{"compound": "CuTe2I", "space_group": "P21/c", "method": "r2SCAN+rVV10 shifted to the HSE06 gap", "refractive index extrapolated to infinite wavelength": 3.19, "electronic contribution to the dielectric constant": 10.2, "n at 589 nm": 4.11, "optical birefringence (λ → ∞)": 0.374, "Δn(589 nm)": 0.360, "photon energy at which the direct absorption coefficient reaches 1 μm⁻¹ [eV]": 1.63}
{"compound": "SrCuSi2", "space_group": "P21/m", "method": "DFT-r2SCAN", "imaginary part of the interband dielectric function at 3 eV": 14, "imaginary part of the interband dielectric function at 5 eV": 7.8}
{"compound": "La2Pd4Au2Ge", "space_group": "I4/mmm", "method": "DFT-r2SCAN", "La 5d orbital occupancy per atom": 1.9, "centre of gravity of the occupied La 5d states with respect to the Fermi energy [eV]": -3.32, "La 4f orbital occupancy per atom": 0.2, "centre of gravity of the occupied La 4f states with respect to the Fermi energy [eV]": -2.80, "Pd 4d orbital occupancy per atom": 9.3, "centre of gravity of the occupied Pd 4d states with respect to the Fermi energy [eV]": -3.23}
{"compound": "C12H15N3O", "space_group": "P-1", "method": "r2SCAN+rVV10", "C 2p orbital occupancy per atom": 2.8, "occupied C 2p band centre relative to the VBM [eV]": -5.25, "H 1s orbital occupancy per atom": 0.7, "occupied H 1s band centre relative to the VBM [eV]": -5.94, "O 2p orbital occupancy per atom": 4.7, "occupied O 2p band centre relative to the VBM [eV]": -3.08}
{"compound": "La2FeN3", "space_group": "C2/c", "method": "DFT-r2SCAN", "Néel temperature [K]": 320, "mean-field estimate of the ordering temperature [K]": 1620, "Curie-Weiss temperature θ_CW [K]": -1640}
{"compound": "Pb2U3S8", "space_group": "C2/m", "method": "DFT-HSE06", "calculated bandgap [eV]": 2.08}
{"compound": "Cs2CuI8", "space_group": "P-1", "method": "r2SCAN+rVV10", "magnetic moment per atom [μB/atom]": 0.00}
{"compound": "WBr2Cl2", "space_group": "C2/m", "method": "DFT-HSE06", "calculated E_g (direct) [eV]": 1.15}
{"compound": "ScNpO3", "space_group": "Pnma", "method": "r2SCAN shifted to the HSE06 gap", "photon energy at which the direct absorption coefficient reaches 1 μm⁻¹ [eV]": 3.19, "calculated onset–gap separation (E_onset − E_gap) [eV]": 0.09, "photon energy at which the direct absorption coefficient reaches 10 μm⁻¹ [eV]": 3.26, "direct absorption coefficient at 589 nm [per μm]": 0.00, "ideal solar conversion efficiency of a 0.5 micron thick PV cell without phonon-assisted absorption [%]": 2.8}
{"compound": "Tl3LaTb2Se6", "space_group": "C2/m", "method": "r2SCAN+rVV10", "volume per atom [Å³/atom]": 29.6}
{"compound": "Ta4Ru5Ga", "space_group": "P4/mmm", "method": "DFT-r2SCAN", "imaginary part of the interband dielectric function at 0.5 eV": 71, "imaginary part of the interband dielectric function at 0.75 eV": 57, "imaginary part of the interband dielectric function at 1 eV": 27, "imaginary part of the interband dielectric function at 1.25 eV": 22, "imaginary part of the interband dielectric function at 1.5 eV": 21, "imaginary part of the interband dielectric function at 2 eV": 22}
{"compound": "Ca2Rh3P3", "space_group": "Pmmn", "method": "DFT-r2SCAN", "average imaginary part of the interband relative permittivity (800–2500 nm)": 29}
{"compound": "BaSrCuAl", "space_group": "R3m", "method": "r2SCAN+rVV10", "bandwidth of hyperbolic dispersion [eV]": 0.00, "average imaginary part of the interband relative permittivity (800–2500 nm)": 36}
{"compound": "Li2Si", "space_group": "R-3m", "method": "DFT-r2SCAN", "ρλ along the worst axis [×10⁻¹⁶ Ω m²]": 65.8}
{"compound": "MgVO2", "space_group": "R-3m", "method": "r2SCAN+U", "m_e* [m_e]": 0.41}
{"compound": "Ag3ZnF8", "space_group": "Cm", "method": "DFT-r2SCAN", "m*_DOS (electrons) [m_e]": 13, "N_c at room temperature [cm^-3]": 1.1e+21, "spacing of the two lowest conduction bands in the spin channel of the CBM [eV]": 0.09, "hole effective mass m_p* [m_e]": 7.8, "valence band DOS mass [m_e]": 9.7, "effective density of states in the valence band at room temperature [cm^-3]": 7.5e+20}
{"compound": "CsK2ZrBr8", "space_group": "P2/m", "method": "r2SCAN+rVV10", "calculated bandgap [eV]": 0.00}
{"compound": "Mn3CoSi", "space_group": "P213", "method": "DFT-r2SCAN", "volume per atom [Å³/atom]": 12.4}
{"compound": "Ca2Cu3Si", "space_group": "Cm", "method": "DFT-r2SCAN", "remark": "metallic, and in good metals electrons carry most of the heat", "K/G": 1.86, "longitudinal sound velocity v_L [km s⁻¹]": 4.93, "transverse elastic wave velocity v_t [km s⁻¹]": 2.76, "average speed of sound [km s⁻¹]": 3.07, "θ_Debye [K]": 347, "minimum lattice thermal conductivity κ_min [W m-1 K-1]": 0.84}
{"compound": "Sr2Ir4GeSb3", "space_group": "P-4m2", "method": "DFT-r2SCAN", "bandwidth of hyperbolic dispersion [eV]": 0.00, "average imaginary part of the interband relative permittivity (800–2500 nm)": 38}
{"compound": "V6Mo5Ge", "space_group": "Immm", "method": "DFT-r2SCAN", "electric field gradient V_zz at Ge [×10²¹ V/m²]": 1.88, "EFG asymmetry (Ge)": 0.47, "Ge NQCC (absolute value) [MHz]": 8.90, "highest ν_NQR(Ge) [MHz]": 1.46}
{"compound": "Ba2CuN2", "space_group": "I4/mmm", "method": "DFT-r2SCAN", "current spin polarization [%]": -100}
{"compound": "Sc5Rh3", "space_group": "P63/mcm", "method": "DFT-r2SCAN", "N(E_F) [per eV per atom]": 0.95}
{"compound": "Sc3MnGa3", "space_group": "C2/m", "method": "DFT-r2SCAN", "avg. Bader vol. (Sc) [Å^3]": 12.7, "avg. Bader vol. (Mn) [Å^3]": 17.9, "avg. Bader vol. (Ga) [Å^3]": 25.9}
{"compound": "NaAuGa3", "space_group": "I4mm", "method": "DFT-r2SCAN", "N(E_F) [per eV per atom]": 0.37}
{"compound": "Ba6Pt2Cu", "space_group": "C2/m", "method": "r2SCAN+rVV10", "remark": "metallic, and in good metals electrons carry most of the heat", "K/G": 2.16, "longitudinal sound velocity v_L [km s⁻¹]": 2.01, "transverse elastic wave velocity v_t [km s⁻¹]": 1.08, "average speed of sound [km s⁻¹]": 1.20, "θ_Debye [K]": 101, "minimum lattice thermal conductivity κ_min [W m-1 K-1]": 0.18}
{"compound": "La2YRh", "space_group": "Pnma", "method": "DFT-r2SCAN", "average QTAIM charge of La [e]": 0.64, "average QTAIM charge of Y [e]": 0.96, "average QTAIM charge of Rh [e]": -2.24}
{"compound": "Ta2RhAu", "space_group": "Pmmm", "method": "DFT-r2SCAN", "C44 [GPa]": 127, "C55 [GPa]": 21.2, "C66 [GPa]": 135}
{"compound": "Ca8AsP3I4", "space_group": "R-3m", "method": "r2SCAN+rVV10", "electric field gradient V_zz at As [×10²¹ V/m²]": 3.09, "EFG asymmetry (As)": 0.00, "As NQCC (absolute value) [MHz]": 23.2, "highest ν_NQR(As) [MHz]": 11.6, "electric field gradient V_zz at P [×10²¹ V/m²]": 1.31, "EFG asymmetry (P)": 0.28}
{"compound": "Lu2Co2Al", "space_group": "Immm", "method": "DFT-r2SCAN", "N(E_F) [per eV per atom]": 0.74}
{"compound": "Na2ZrGeTe4", "space_group": "P2/m", "method": "r2SCAN+rVV10", "m*_DOS (electrons) [m_e]": 1.0, "N_c at room temperature [cm^-3]": 2.6e+19, "ΔE to next CB [eV]": 0.85, "hole effective mass m_p* [m_e]": 0.24, "valence band DOS mass [m_e]": 0.32, "effective density of states in the valence band at room temperature [cm^-3]": 4.5e+18}
{"compound": "BaMg2Ag", "space_group": "R3m", "method": "DFT-r2SCAN", "Ba 5p orbital occupancy per atom": 6.0, "centre of gravity of the occupied Ba 5p states with respect to the Fermi energy [eV]": -14.35, "Ag 4d orbital occupancy per atom": 9.9, "centre of gravity of the occupied Ag 4d states with respect to the Fermi energy [eV]": -5.06}